- otherwise clean Si(001)-2×1 with in-plane strain ε∥ = −3.0%, reaction SiH2Cl* → SiHCl* + H* (decomposition of an adsorbed fragment; the group's H moves to a surface Si atom that is two bonds from its site, and its Si atom bonds to a surface Si atom that is two bonds from its site) at the two atoms of one dimer (Si-SiH2Cl and Si-Cl), lateral cell area of 2.22 nm²: rev-vdW-DF2//r2SCAN+rVV10 (remark: not checked against measurements) best-site reaction energy to the product, among the sites sampled -0.75 eV
- clean W(110), reaction [S]* + SiH(NMe2)3 → NMe2* + [S]SiH(NMe2)2* (SiH(NMe2)3 = tris(dimethylamino)silane) at a full inhibitor layer of butanethiol (bound by BuSH → C4H9* + S* + ½ H2; 2.7 per nm²), slab cell with a surface area of 1.48 nm²: optB88-vdW//r2SCAN+rVV10 (remark: not checked against measurements) reaction energy from the separated reactants to the adsorbed products 0.64 eV
- CH<sub>2</sub>CCH<sub>2</sub>* + O* → CH<sub>2</sub>CCH* + OH* step on the (111) surface of Mo: rev-vdW-DF2 (remark: not checked against measurements) surface reaction energy ΔE, each adsorbate in its own cell -0.17 eV
- bare Co(0001), reaction [C5H7O2]* + MoCl5 → Cl* + [C5H7O2]MoCl4* at a full inhibitor layer of acetylacetone (enol) (bound by Hacac → C5H7O2* + ½ H2; 2.7 per nm²), 1.47 nm² cell: rev-vdW-DF2//r2SCAN+rVV10 (remark: not checked against measurements) reaction energy from the separated reactants to the adsorbed products -1.18 eV
- CCCHCC(a) → CCCCC(a) + H(a) on CoAl(110)-Al/Co: r2SCAN+rVV10//rev-vdW-DF2 (remark: not checked against measurements; the slab's lower magnetic state isn't used) surface reaction energy ΔE, each adsorbate in its own cell 0.72 eV
- decomposition of surface-bound Ni(CH<sub>2</sub>CHCH<sub>2</sub>) to Ni* and CH<sub>2</sub>CHCH<sub>2</sub>* on Si-terminated NiSi<sub>2</sub> (111): RPBE//rev-vdW-DF2 (remark: this method puts whole depositions too far uphill) surface reaction energy ΔE, each adsorbate in its own cell 0.30 eV
- amorphous SiO<sub>2</sub> surface bearing 4.1 OH groups per nm², reaction MoF6 → MoF5* + F* at a full inhibitor layer of acetylacetone (enol) (bound by Hacac → C5H7O2* + H*; 0.7 per nm²), slab cell with a surface area of 1.45 nm²: rev-vdW-DF2//r2SCAN+rVV10 (remark: not checked against measurements; a product has no bond to the surface, and might desorb; one patch of a glass that a learned potential made; the slab has a lower form) reaction energy from the separated reactants to the adsorbed products -1.11 eV
- amorphous HfO2 with 6.7 OH per nm², reaction O-H* + MoCl5 → O-MoCl4* + HCl, 1.19 nm² cell: r2SCAN+rVV10 (remark: not checked against measurements; one patch of a glass that a learned potential made) overall energy change from isolated reactants to isolated products (with annealing of the surface) -2.19 eV
- reaction Ti(N(CH3)2)4* → Ti(N(CH3)2)3* + N(CH3)2* on Si-terminated C54-TiSi2(111) precovered with 8.8 Si per nm², lateral cell area: 1.82 nm²: r2SCAN+rVV10//rev-vdW-DF2 (remark: this method puts whole depositions too far uphill; the surface itself rearranges; the search may have missed a lower arrangement of the layer) surface reaction energy ΔE, each adsorbate in its own cell -0.79 eV
- the reaction CC(O)O* → CCO* + O* on Cu(111): r2SCAN+rVV10//rev-vdW-DF2 (remark: not checked against measurements) surface reaction energy ΔE, each adsorbate in its own cell -1.08 eV
- otherwise H-covered Ge(001)-2×1, strained by −3.0% in its plane, reaction Cl* + H* → HCl(g) (recombinative desorption) with one atom from each of two neighbouring top atoms that aren't dimerised (GeH-Cl and GeH-H), 2.41 nm² cell: RPBE//r2SCAN+rVV10 (remark: not checked against measurements) overall reaction energy, products separated 0.05 eV, ΔE<sub>rxn</sub> (adsorbed products, before desorption) 0.13 eV, desorption energy of the gas-phase product -0.07 eV
- the reaction MoNF* → MoF* + N* on Mo/N-terminated β-Mo2N(001): RPBE//rev-vdW-DF2 (remark: this method puts whole depositions too far uphill) surface reaction energy ΔE, each adsorbate in its own cell 0.33 eV
- reaction Al(CH3CH(CH2)CH3)2(acac)* → Al(CH3CH(CH2)CH3)2* + acac* on Al-terminated RuAl(100), acac: acetylacetonate: rev-vdW-DF2 (remark: this method puts whole depositions too far uphill) surface reaction energy ΔE, each adsorbate in its own cell 1.59 eV
- SiClI* ⟶ SiI* + Cl* at the Si-terminated (011) facet of RhSi (MnP structure type, lattice constants b < a < c): RPBE//rev-vdW-DF2 (remark: not checked against measurements) surface reaction energy ΔE, each adsorbate in its own cell -0.26 eV
- clean Si(001)-(2×1) surface, reaction C (second layer) + Si (top layer) → C (top layer) + Si (second layer) (direct exchange between the top two layers; the two bonded atoms swap places directly, with no adatom or vacancy to help), lateral cell area of 2.36 nm²: HSE06-D3(BJ)//r2SCAN+rVV10 (remark: not checked against measurements; a bare dimer is flat rather than buckled in some state) ΔE<sub>rxn</sub> -0.51 eV, best-site reaction energy to the product, among the sites sampled -0.65 eV
- the reaction Ta(N(CH3)2)2(NH2)* → Ta(N(CH3)2)(NH2)* + N(CH3)2* on N-terminated ε-TaN(10-11): r2SCAN+rVV10//rev-vdW-DF2 (remark: this method puts whole depositions too far uphill) surface reaction energy ΔE, each adsorbate in its own cell -0.33 eV
- CHC(ads) → C2(ads) + H(ads) on the Pt(111) surface: rev-vdW-DF2 (remark: not checked against measurements) surface reaction energy ΔE, each adsorbate in its own cell 0.83 eV
- Cu<sub>2</sub>O(100) with 5.6 bridging OH/nm² (model of native copper oxide), reaction Ru(tmm)(CO)3 → Ru(tmm)(CO)2* + CO (Ru(tmm)(CO)3 = tricarbonyl(trimethylenemethane)ruthenium) at a full inhibitor layer of acetylacetone (enol) (bound by Hacac + OH* → C5H7O2* + H2O; 2.8 per nm²), slab cell with a surface area of 1.43 nm²: optB88-vdW//r2SCAN+rVV10 (remark: not checked against measurements) reaction energy from the separated reactants to the adsorbed products 2.32 eV, ΔE, separated reactants → separated products 2.34 eV
- surface reaction C<sub>6</sub>H<sub>6</sub>(ads) → cyclo[CCHCHCHCHCH](ads) + H(ads) on Ni(111): rev-vdW-DF2 (remark: not checked against measurements) surface reaction energy ΔE, each adsorbate in its own cell 0.74 eV
- the reaction SiCl3OH* → SiCl2OH* + Cl* on Si-terminated tetragonal MoSi2(112): optB88-vdW//rev-vdW-DF2 (remark: not checked against measurements) surface reaction energy ΔE, each adsorbate in its own cell -1.13 eV
- SiF<sub>4</sub>(ads) → SiF<sub>3</sub>(ads) + F(ads) on the Ir(111) surface: rev-vdW-DF2 (remark: not checked against measurements) surface reaction energy ΔE, each adsorbate in its own cell 0.48 eV
- cleavage of the bond to H in SiH<sub>2</sub>N(C(CH<sub>3</sub>)(NCH(CH<sub>3</sub>)<sub>2</sub>))(CH(CH<sub>3</sub>)<sub>2</sub>)* yielding SiHN(C(CH<sub>3</sub>)(NCH(CH<sub>3</sub>)<sub>2</sub>))(CH(CH<sub>3</sub>)<sub>2</sub>)* and one H adatom on the Ni-terminated δ-Ni<sub>2</sub>Si(100) slab (bulk axes b < a < c): r2SCAN+rVV10//rev-vdW-DF2 (remark: not checked against measurements) surface reaction energy ΔE, each adsorbate in its own cell -0.04 eV
- the reaction AlH2(hfac)* → AlH(hfac)* + H* on Ru(0001), hfac: hexafluoroacetylacetonate: optB88-vdW//rev-vdW-DF2 (remark: this method puts whole depositions too far uphill) surface reaction energy ΔE, each adsorbate in its own cell -0.15 eV
- CHNH(a) → HCN(a) + H(a) on NiSi(111)-Ni/Si: rev-vdW-DF2 (remark: not checked against measurements) surface reaction energy ΔE, each adsorbate in its own cell -0.21 eV